| formula | symmetry | case | functional | remark | result |
|---|---|---|---|---|---|
| Nb3MoO6 | R3 | +1% biaxial strain in the (0001) plane | DFT (r2SCAN) | - | density of states within about 0.2 eV of the Fermi level 0.671 states/eV per atom; energy relative to the unstrained cell 2.113 meV/atom; mean in-plane stress, positive in tension 3.010 GPa |
| vanadium dioxide(R) | - | pressurized to 6 GPa | DFT-PBEsol | - | density of states within about 0.2 eV of the Fermi level 0.499 states/eV per atom; spin polarisation near the Fermi level 77.56 %; largest spin moment on one atom 0.965 μB |
| PdNiSi2 | P21/m | -0.5% biaxial strain in the (001) plane | WC | - | density of states within about 0.2 eV of the Fermi level 0.331 states/eV per atom |
| LiAu | I41/amd | - | DFT-PBEsol | - | density of states within about 0.2 eV of the Fermi level 0.314 states/eV per atom; mean Fermi velocity 7.921 10⁵ m/s; energy relative to the CsCl type structure 46.40 meV/atom |
| CrWN2 | No. 164 | [0001] axis strained uniaxially by +1% | DFT-PBEsol | doubtful | density of states within about 0.2 eV of the Fermi level 0.653 states/eV per atom; mean Fermi velocity 4.629 10⁵ m/s; energy relative to the unstrained cell 2.020 meV/atom; uniaxial stress, positive in tension 7.200 GPa |
| HfSi2C3 | No. 156 | constrained to the GeSi2C3 lattice | DFT-PBEsol | doubtful | density of states within about 0.2 eV of the Fermi level 0.133 states/eV per atom |
| Mg2Ag3In3 | No. 187 | - | DFT-PBEsol | - | density of states within about 0.2 eV of the Fermi level 0.297 states/eV per atom |
| Rb2Sn2O5 | No. 123 | +2.4% [100] uniaxial strain, lateral dimensions fixed | DFT-PBE | doubtful | density of states within about 0.2 eV of the Fermi level 0.121 states/eV per atom |
| SiIn | I-4m2 | - | DFT-PBEsol | - | density of states within about 0.2 eV of the Fermi level 0.485 states/eV per atom; mean Fermi velocity 10.37 10⁵ m/s |
| silicon carbide | No. 194 | - | vdW-DF-C09 | - | density of states within about 0.2 eV of the Fermi level 0.125 states/eV per atom; energy relative to the R3m structure 744.1 meV/atom |
| NbMoTe4 | - | sheet | optB88-vdW | - | density of states within about 0.2 eV of the Fermi level 0.747 states/eV per atom |
| PtNiCu3 | No. 160 | +3% (0001) biaxial strain | WC | - | density of states within about 0.2 eV of the Fermi level 0.827 states/eV per atom; spin polarisation near the Fermi level -43.95 %; largest spin moment on one atom 0.412 μB |